Task: estimate the r²SCAN+rVV10 with HSE06 band edges result for a P42/mnm TiO2(100)/Fm-3m NaI(100) junction.
Answer: valence offset (film less substrate) -1.67 eV and conduction offset (film less substrate) -2.76 eV